DFT results

PBE gives Ba2SrPbSn4O12 (space group I4/mmm) a conduction-band effective mass of 0.18 m₀.